Computed values

Q: What does r²SCAN give for Mg2Ni10As3P in C2 (+3% biaxial strain in the (010) plane)?
A: The DOS near EF (about ±0.4 eV) is 0.617 states/eV per atom, the strain energy per atom is 14.83 meV/atom and the average in-plane stress (tensile positive) is 5.403 GPa.

Q: What does rev-vdW-DF2 give for SnPt₃S₃Se₅ in Pm ((001) in-plane biaxial strain of +2%, no out-of-plane cell relaxation)?
A: The DOS near EF (about ±0.4 eV) is 0.205 states/eV per atom, the strain energy per atom is 10.11 meV/atom and the average in-plane stress (tensile positive) is 3.736 GPa.

Task: estimate the r2SCAN+rVV10 result for SnCd7Se4Te4 in Pm.
Answer: DOS near EF (about ±0.4 eV) 0.118 states/eV per atom

Task: estimate the HSE result for HfRuGe in Pnma.
Answer: DOS near EF (about ±0.4 eV) 0.182 states/eV per atom

Task: estimate the DFT-LDA result for ZrTiN₂ in P2/m.
Answer: DOS near EF (about ±0.4 eV) 0.430 states/eV per atom

Task: estimate the HISS result for Au₇AgCoSn₃ in Imm2 (remark: doubtful).
Answer: DOS near EF (about ±0.4 eV) 0.256 states/eV per atom and electron spin polarization in an energy window around EF -6.05 %

Task: estimate the optB88-vdW result for TaPt₄SSe₉ in P3m1.
Answer: DOS near EF (about ±0.4 eV) 0.241 states/eV per atom

Q: What does SCAN give for ZrNb₂MoS₈ in P3m1?
A: The DOS near EF (about ±0.4 eV) is 0.416 states/eV per atom.

Task: estimate the BEEF-vdW result for Pb₂Hg₅SeTe₆ in R3m.
Answer: DOS near EF (about ±0.4 eV) 0.420 states/eV per atom

Task: estimate the GGA-PBEsol result for SrCaRu₂O₆ in C2/m.
Answer: DOS near EF (about ±0.4 eV) 0.664 states/eV per atom, GH 88.45 GPa, Hill Young's modulus EH 226.8 GPa, Poisson's ratio νH in the Hill approximation 0.282, speed of sound (longitudinal, polycrystalline) 6.839 km/s and S-wave velocity of the polycrystalline material 3.769 km/s

Task: estimate the r²SCAN result for La4AsSe7 in P-4m2.
Answer: DOS near EF (about ±0.4 eV) 0.159 states/eV per atom

Q: What does WC give for Ir₃Pb₇ in Im3̄m (lattice parameters set to Ir₃Sn₇ values)?
A: The DOS near EF (about ±0.4 eV) is 0.455 states/eV per atom.

Q: What does v2-sregTM give for Fe₂Ru₉Cu in P4/mmm (+0.75% (001) biaxial strain)?
A: The DOS near EF (about ±0.4 eV) is 1.104 states/eV per atom, the electron spin polarization in an energy window around EF is -1.81 % and the max. atomic spin moment ms is 1.775 μB.

Task: estimate the r²SCAN result for Mn₅Co₆Ge in Immm (+1% uniaxial deformation along [001]).
Answer: DOS near EF (about ±0.4 eV) 0.654 states/eV per atom, electron spin polarization in an energy window around EF 58.88 %, max. atomic spin moment ms 3.153 μB, strain energy per atom 1.163 meV/atom and σ (uniaxial, tension positive) 3.184 GPa

Q: What does GGA-PBEsol give for VMoSi in Pnma (on the lattice of HfMoSi)?
A: The DOS near EF (about ±0.4 eV) is 0.974 states/eV per atom.

Task: estimate the rev-vdW-DF2 result for Zr6P3Se4S2 in C2/m.
Answer: DOS near EF (about ±0.4 eV) 0.328 states/eV per atom

Q: What does SOGGA give for La₄PdAuSn₈ in Cm?
A: The DOS near EF (about ±0.4 eV) is 0.403 states/eV per atom.

Task: estimate the HSE result for Fe₃PdNi₁₂ in P4/mmm.
Answer: DOS near EF (about ±0.4 eV) 0.275 states/eV per atom, electron spin polarization in an energy window around EF -38.26 % and max. atomic spin moment ms 3.534 μB

Q: What does SOGGA give for Nb₄MoSi₃C₈ in P3m1 (-0.8% (0001) biaxial strain)?
A: The DOS near EF (about ±0.4 eV) is 0.461 states/eV per atom.

Q: What does mBEEF give for 4Hb-TaS₂?
A: The DOS near EF (about ±0.4 eV) is 0.515 states/eV per atom.

Q: What does OFR2 give for FeIr₃ in Pm3̄m (+0.75% uniaxial deformation along [110])?
A: The DOS near EF (about ±0.4 eV) is 1.025 states/eV per atom and the max. atomic spin moment ms is 2.662 μB.

Q: What does vdW-DF3-opt1 give for Sr₂Mg₂ZnCu₃Si₄ in Cm?
A: The DOS near EF (about ±0.4 eV) is 0.388 states/eV per atom.

Q: What does HSE give for Mn₂FePt₉ in P3̄m1?
A: The DOS near EF (about ±0.4 eV) is 0.420 states/eV per atom, the electron spin polarization in an energy window around EF is 11.24 % and the max. atomic spin moment ms is 4.334 μB.

Task: estimate the r²SCAN result for Ti₅Mo₃C₂N₂ in C2 (shear strain of +6.75% between the [100] and [010] directions).
Answer: DOS near EF (about ±0.4 eV) 0.558 states/eV per atom, strain energy per atom 16.29 meV/atom and shearing stress 6.616 GPa

Task: estimate the HSE result for Nb3Si5C8 in P3m1.
Answer: DOS near EF (about ±0.4 eV) 0.245 states/eV per atom

Q: What does TPSS give for MoCo₂Pt in I4/mmm (2.5 GPa)?
A: The DOS near EF (about ±0.4 eV) is 1.023 states/eV per atom and the max. atomic spin moment ms is 1.205 μB.

Task: estimate the vdW-DF-cx result for BaCaPb4 in Pnma.
Answer: DOS near EF (about ±0.4 eV) 0.513 states/eV per atom

Q: What does GGA-PBEsol give for Cs2PbCrCl6 in Fm-3m (spins ferromagnetic)?
A: The DOS near EF (about ±0.4 eV) is 0.202 states/eV per atom, the electron spin polarization in an energy window around EF is 100 %, the max. atomic spin moment ms is 3.507 μB, the GH is 13.69 GPa, the Hill Young's modulus EH is 36.00 GPa and the C11 is 62.15 GPa.

Q: What does TM give for Mo₃Al₂C in P4₁32?
A: The DOS near EF (about ±0.4 eV) is 0.663 states/eV per atom.

Q: What does rev-vdW-DF2 give for TaTi₄S₆Se₄ in P3m1 (lattice parameters set to TaSn₄S₆Se₄ values)?
A: The DOS near EF (about ±0.4 eV) is 0.614 states/eV per atom.

Task: estimate the r²SCAN result for YIrAgAl₅ in C2/m (-2% uniaxial deformation along [010]).
Answer: DOS near EF (about ±0.4 eV) 0.312 states/eV per atom, strain energy per atom 2.985 meV/atom and σ (uniaxial, tension positive) -2.777 GPa

Task: estimate the v2-sregTM result for Y₂HfZrRh₁₂ in I4/mmm.
Answer: DOS near EF (about ±0.4 eV) 0.891 states/eV per atom